Task: estimate the HSE06 result for CdI2-type SiS$_2$.
Answer: calculated band gap 2.27 eV

Task: estimate the PBEsol result for Mg5Pd (P-62m) (remark: without LO-TO splitting).
Answer: highest zone-center phonon frequency 306 cm⁻¹